DFT results

Task: estimate the DFT-r2SCAN result for a substitutional lithium impurity at the nickel site in nickel aluminate (NiAl₂O₄) (I4₁/amd) (1 out of 4) (remark: doubtful: the cells may differ in a second way, such as a distortion that only some of them made, so their differences needn't come from the stated change).
Answer: near-Fermi-level density of states (DOS, window half-width ≈ 0.4 eV) 0.144 states/eV per atom and highest spin moment of any atom 1.893 Bohr magnetons

Q: What does DFT-r2SCAN give for Hf2S (P-3m1)?
A: The near-Fermi-level density of states (DOS, window half-width ≈ 0.4 eV) is 0.281 states/eV per atom, the Voigt–Reuss–Hill shear modulus is 66.98 GPa, the Young's modulus (Voigt–Reuss–Hill average) is 173.1 GPa, the c11 is 217.9 GPa, the c12 is 93.27 GPa and the c13 is 100.7 GPa.

Task: estimate the DFT-r2SCAN result for a neutral Al-on-Ni antisite in Hf4NiAl (I422) (24-atom cell).
Answer: near-Fermi-level density of states (DOS, window half-width ≈ 0.4 eV) 1.032 states/eV per atom

Q: What does r2SCAN+SOC give for a neutral vacancy on the molybdenum sublattice (site 2 of 2) in TaWMo₂N₄ (C2) (calculated in a cell of 24 atoms)?
A: The near-Fermi-level density of states (DOS, window half-width ≈ 0.4 eV) is 0.300 states/eV per atom.

Task: estimate the DFT-r2SCAN result for a neutral Sc-on-Zr antisite in Sc2Zr2Ag (I4/mmm) (25-atom cell).
Answer: near-Fermi-level density of states (DOS, window half-width ≈ 0.4 eV) 1.188 states/eV per atom

Q: What does HSE06+D3(BJ) give for a substitutional selenium impurity at the tellurium site (site 1 of 3) in Hf₂TiTe₆ (P3̄m1) (1 out of 24)?
A: The near-Fermi-level density of states (DOS, window half-width ≈ 0.4 eV) is 0.223 states/eV per atom.

Task: estimate the DFT-r2SCAN result for Sc substituting for Ti (6-fold site) in Ti2Ni (Fd-3m) (1 in 16).
Answer: near-Fermi-level density of states (DOS, window half-width ≈ 0.4 eV) 1.145 states/eV per atom

Q: What does HSEsol give for a neutral vacancy on the ruthenium sublattice in RuRh₃ (Pm3̄m) (calculated in a cell of 32 atoms)?
A: The near-Fermi-level density of states (DOS, window half-width ≈ 0.4 eV) is 0.862 states/eV per atom.

Task: estimate the DFT-PBEsol result for neutral chromium on the cobalt site in CrCo₄ (C2/m) (calculated in a cell of 30 atoms) (remark: doubtful: it relaxed to a cell whose proportions differ from the given one's by over 8%).
Answer: near-Fermi-level density of states (DOS, window half-width ≈ 0.4 eV) 1.476 states/eV per atom, spin polarization near E_F -12.17 %, net magnetic moment of the simulation cell (spin only) 15.15 Bohr magnetons and highest spin moment of any atom 1.073 Bohr magnetons

Task: estimate the DFT-HSE06 result for a neutral Mo-on-Ta antisite (site 2 of 8) in Ta11Mo5 (Pm) (32-atom cell).
Answer: near-Fermi-level density of states (DOS, window half-width ≈ 0.4 eV) 0.829 states/eV per atom

Task: estimate the r2SCAN+SOC result for a substitutional iodine impurity at the selenium site in Ba₂AuSe (Cmcm) (1 out of 8).
Answer: near-Fermi-level density of states (DOS, window half-width ≈ 0.4 eV) 0.569 states/eV per atom

Task: estimate the mBEEF result for Ti2InN (R-3m).
Answer: near-Fermi-level density of states (DOS, window half-width ≈ 0.4 eV) 0.557 states/eV per atom

Q: What does vdW-DF-cx give for a neutral vacancy on the carbon sublattice in Ti₂VCN₂ (I4mm) (calculated in a cell of 30 atoms)?
A: The near-Fermi-level density of states (DOS, window half-width ≈ 0.4 eV) is 0.470 states/eV per atom.

Q: What does rVV10 give for ZrIBr₂ (Cmcm) (remark: doubtful: the cells may differ in a second way, such as a distortion that only some of them made, so their differences needn't come from the stated change)?
A: The near-Fermi-level density of states (DOS, window half-width ≈ 0.4 eV) is 0.648 states/eV per atom.

Q: What does DFT-PBEsol give for a neutral vacancy on the oxygen sublattice (6-fold site) in Ba₂PbRuO₆ (I4/m) (calculated in a cell of 30 atoms)?
A: The near-Fermi-level density of states (DOS, window half-width ≈ 0.4 eV) is 0.274 states/eV per atom, the spin polarization near E_F is 26.74 %, the net magnetic moment of the simulation cell (spin only) is 7.966 Bohr magnetons and the highest spin moment of any atom is 1.525 Bohr magnetons.

Q: What does AM05 give for a substitutional barium impurity at the titanium site in dititanium carbide (Ti₂C) (Fd3̄m) (Ba doping level: 12.5%)?
A: The near-Fermi-level density of states (DOS, window half-width ≈ 0.4 eV) is 0.721 states/eV per atom.

Q: What does WC give for Ru2Al3 (I4/mmm)?
A: The near-Fermi-level density of states (DOS, window half-width ≈ 0.4 eV) is 0.340 states/eV per atom.

Q: What does DFT (LDA) give for a substitutional lead impurity at the silicon site in β-zirconium monosilicide (Cmcm) (1 out of 12)?
A: The near-Fermi-level density of states (DOS, window half-width ≈ 0.4 eV) is 0.370 states/eV per atom.

Q: What does DFT-HSE06 give for Cs substituting for Ba in BaYMnS4 (P21/m) (1 in 4)?
A: The near-Fermi-level density of states (DOS, window half-width ≈ 0.4 eV) is 0.108 states/eV per atom, the spin polarization near E_F is 99.70 %, the net magnetic moment of the simulation cell (spin only) is 15 Bohr magnetons and the highest spin moment of any atom is 3.626 Bohr magnetons.

Q: What does HISS give for a substitutional platinum impurity at the gold site (next to 11 Au and 1 Ti) in TiAu₈ (I4/mmm) (1 out of 24)?
A: The near-Fermi-level density of states (DOS, window half-width ≈ 0.4 eV) is 0.435 states/eV per atom.

Task: estimate the SCAN+rVV10 result for MgLa₂Cu₃Zn₄ (P4̄m2).
Answer: near-Fermi-level density of states (DOS, window half-width ≈ 0.4 eV) 0.677 states/eV per atom

Task: estimate the DFT-PBEsol result for a substitutional ruthenium impurity at the iron site (site 1 of 6) in Fe₆Pt₂PdNi (P4mm) (Ru doping level: 16.7%).
Answer: near-Fermi-level density of states (DOS, window half-width ≈ 0.4 eV) 0.969 states/eV per atom, spin polarization near E_F -29.42 %, net magnetic moment of the simulation cell (spin only) 13.78 Bohr magnetons and highest spin moment of any atom 2.847 Bohr magnetons

Task: estimate the HISS result for HfTi₃CN₂ (P1).
Answer: near-Fermi-level density of states (DOS, window half-width ≈ 0.4 eV) 0.253 states/eV per atom

Q: What does DFT-r2SCAN give for Se substituting for Te (next to 3 Ag and 3 Sb) in Ag4GeSb3Te8 (R-3m) (1 in 16)?
A: The near-Fermi-level density of states (DOS, window half-width ≈ 0.4 eV) is 0.258 states/eV per atom.